{"formula": "InGa2PAs2", "sg": "Imm2", "xc": "SCAN", "mh* (harmonic average over directions) [m_0]": 0.126}
{"formula": "ordered Ge0.25Si0.75O2", "sg": "C2/m", "case": "+0.75% biaxial strain in the (010) plane", "xc": "rigid-ion Morse (force field)", "mean atomic volume [Å3/atom]": 8.7}
{"formula": "AlBNAs", "sg": "P-6m2", "xc": "PBE+D3(BJ)", "softest optical mode frequency at q = 0 (negative if unstable) [1/cm]": -109.8}
{"formula": "HgZnSSe", "sg": "R3m", "case": "+3% biaxial strain in the (0001) plane, other dimensions held", "xc": "Stillinger-Weber (force field)", "strain energy [meV/atom]": 20.41, "average in-plane normal stress (+ tensile, − compressive) [GPa]": 4.413}
{"formula": "ordered GaAs0.2Sb0.8", "sg": "I-4m2", "case": "+1% biaxial strain in the (110) plane", "xc": "MACE-MPA-0 (machine-learned potential)", "mean atomic volume [Å3/atom]": 28.8}
{"formula": "ScInV2O8", "sg": "P-3m1", "xc": "PBE+U", "E_form [eV per atom]": -2.56}
{"formula": "PdIrSi", "sg": "P-62m", "xc": "PET-OMat-S (machine-learned potential)", "Hill shear modulus [GPa]": 49.09, "Hill-averaged Young's modulus [GPa]": 136.7, "elastic constant C11 [GPa]": 285.1, "elastic constant C12 [GPa]": 236.4, "elastic constant C13 [GPa]": 163.2, "elastic constant C33 [GPa]": 242.4}
{"formula": "MgZnO2", "sg": "P-3m1", "case": "+2.4% uniaxial strain along [11-20]", "xc": "r2SCAN meta-GGA", "calculated Eg [eV]": 2.52, "experiment": "Mg0.5Zn0.5O (alloy): band gap 4.5 eV (film, metastable solid solution)"}
{"formula": "Ge3N4", "sg": "P31c", "case": "-2.25% uniaxial strain along [1-100]", "xc": "PET-OMAD-S (machine-learned potential)", "strain energy [meV/atom]": 4.463, "stress along the uniaxial loading direction (positive for tension) [GPa]": -5.012}
{"formula": "tetragonal BaTiO3", "sg": "P4mm", "case": "-1.2% biaxial strain in the (110) plane", "xc": "HSE06 hybrid DFT", "calculated direct band gap [eV]": 3.722, "experiment": "unstrained BaTiO3 (tetragonal, P4mm): smallest direct gap 3.05 eV (single crystal, 298 K, from k^2 extrapolation, optical absorption edge)"}
{"formula": "2H-SnS2", "case": "+1.2% biaxial strain in the (0001) plane", "xc": "PBE+D3(BJ)", "mean atomic volume [Å3/atom]": 22.8}
{"formula": "ordered Si0.5Ge0.25Sn0.25", "sg": "P-4m2", "case": "-0.75% biaxial strain in the (001) plane", "xc": "DFT (PBE)", "strain along the (001) plane normal [%]": 0.577}
{"formula": "ordered CdSe0.5Te0.5", "sg": "C2/m", "xc": "DFT-LDA", "average DOS within approximately ±0.2 eV of the Fermi level [states/eV per atom]": 0.261}
{"formula": "MnSiN2", "sg": "Pna21", "case": "+3.6% biaxial strain in the (001) plane, other dimensions held", "xc": "SevenNet-0 (machine-learned potential)", "strain energy [meV/atom]": 35.47, "average in-plane normal stress (+ tensile, − compressive) [GPa]": 13.21}
{"formula": "CrFeB8", "sg": "P2/m", "case": "+1.2% biaxial strain in the (001) plane", "xc": "DFT (PBEsol)", "remark": "doubtful: the average over energy may be far from the value at the Fermi level itself, and can even change the other way", "average DOS within approximately ±0.2 eV of the Fermi level [states/eV per atom]": 0.196}
{"formula": "CsTaS3", "sg": "P63mc", "case": "-2% biaxial strain in the (0001) plane", "xc": "r2SCAN meta-GGA", "calculated Eg [eV]": 0.64}